Computed values

Ti-ended Ti$_2$SnC (0001)–K (110) interface / r2SCAN+rVV10 / interfacial work of separation 1.13 J m⁻² / work of adhesion (limited to the metal's work of cohesion) 0.26 J m⁻² / wetting angle θ 0 degrees / film–substrate separation 3.33 Å
KI (110)/SiC (110) [F$\bar{4}$3m] junction / r2SCAN+rVV10 / interfacial work of separation 0.39 J m⁻² / closest atomic contact across the interface 2.66 Å / interface dipole (ID) -1.75 eV
Ga$_2$Te$_5$ (101) grown on MgGeAs$_2$ (110) / r2SCAN+rVV10 with HSE06 band edges / valence band discontinuity ΔE$_v$ (positive if higher in Ga$_2$Te$_5$) -0.32 eV / conduction band discontinuity ΔE$_c$ (positive if higher in Ga$_2$Te$_5$) -0.34 eV
InGaAs$_2$ (100) [zincblende (110)]/CuInTe$_2$ (001) junction / r2SCAN+rVV10 / interfacial work of separation 0.75 J m⁻² / closest atomic contact across the interface 2.48 Å / interface dipole (ID) -0.82 eV
Ti$_6$O (0001)/hexagonal BN (0001) junction / r2SCAN+rVV10 / closest atomic contact across the interface 2.24 Å / interface dipole (ID) 1.63 eV
MnSi/BAs (001) interface / r2SCAN with HSE06 band edges (remark: this method failed a lab check: a barrier's change between two contacts on one III–V crystal; this method failed a lab check: a barrier's change between two nitrides or other such compounds on Si or Ge) / Φ$_{Bn}$ 1.07 eV / Φ$_{Bp}$ 0.69 eV
TlSbTe$_2$ (0001)/hexagonal ZnS (0001)A [4H polytype] junction / r2SCAN+rVV10 / interfacial work of separation 0.31 J m⁻² / closest atomic contact across the interface 2.67 Å / interface dipole (ID) -0.57 eV
SiH/antimonene heterobilayer / HSE06 with r2SCAN's spin-orbit shift / theoretical band gap E$_g$ of antimonene 1.466 eV / theoretical band gap E$_g$ of SiH 2.907 eV
Fm-3m MgSe(100) on P4/nmm BiOF(001) / r2SCAN+rVV10 / interfacial work of separation 1.11 J m⁻² / closest atomic contact across the interface 2.05 Å / interface dipole (ID) 1.03 eV
film of AlTc on HfO$_2$ / r2SCAN (remark: a learned potential made the glass) / work function of the separated electrode 4.178 eV / unrelaxed W$_{sep}$ 2.354 J m⁻²
Y5Ge3 on AlGaAs2(001) / r2SCAN with HSE06 band edges (remark: this method failed its lab check) / Φ$_{Bn}$ 0.39 eV / Φ$_{Bp}$ 1.35 eV
Na$_2$O (111)–Pd (111) interface / r2SCAN+rVV10 / film–substrate separation 2.60 Å
Tc (10$\bar{1}$1)/HfSiO$_4$ (110) junction / r2SCAN+rVV10 / closest atomic contact across the interface 2.05 Å / interface dipole (ID) 0.24 eV
R-3c Al6Ge5(10-11) on P2/c YTaO4(001) / r2SCAN+rVV10 / interfacial work of separation 1.33 J m⁻² / closest atomic contact across the interface 1.82 Å / interface dipole (ID) 0.88 eV
TaNi$_3$ (010)/As$_2$Se$_3$ (010) junction / r2SCAN+rVV10 / closest atomic contact across the interface 2.22 Å / interface dipole (ID) 0.16 eV
largely disordered AlCd on amorphous ZrO2 with 7 O/nm² between them / r2SCAN (remark: a learned potential made the glass; this method failed its lab check) / eWF 3.817 eV
CoSi/InAlAs$_2$ (001) interface / r2SCAN / interface energy per unit area 1.93 J m⁻²
Pd (111)/V$_2$O$_5$ (001) junction / r2SCAN+rVV10 / closest atomic contact across the interface 2.10 Å / interface dipole (ID) -1.91 eV
Sn(100) on YF3(111) (β-YF3 structure) / r2SCAN+rVV10 with HSE06 band edges / Φ$_{Bn}$ 4.25 eV
CuS$_2$ (110) contact to rhombohedral MoS$_2$ (0001) / r2SCAN+rVV10 with HSE06 band edges (remark: this method failed a lab check: a barrier's change between two metals on one substrate) / Φ$_{Bn}$ 1.11 eV / Φ$_{Bp}$ 0.30 eV
NiGa/c-BN (110) interface / r2SCAN with HSE06 band edges (remark: this method failed its lab check) / Φ$_{Bn}$ 2.50 eV / Φ$_{Bp}$ 3.28 eV
CeO$_2$ (111)–CuZn (110) interface / r2SCAN+rVV10 (remark: this method failed a lab check: a work of adhesion's change between two substrates) / interfacial work of separation 1.14 J m⁻² / work of adhesion (limited to the metal's work of cohesion) 1.14 J m⁻² / wetting angle θ 107 degrees
film of largely disordered Zn on Al$_2$O$_3$, with 4.5 interfacial O atoms per nm² / r2SCAN (remark: a learned potential made the glass) / work function of the separated electrode 4.970 eV
AgGaS$_2$ (101)/perovskite CaSnO$_3$ (010) junction / r2SCAN+rVV10 / interfacial work of separation 1.16 J m⁻² / closest atomic contact across the interface 1.89 Å / interface dipole (ID) 1.01 eV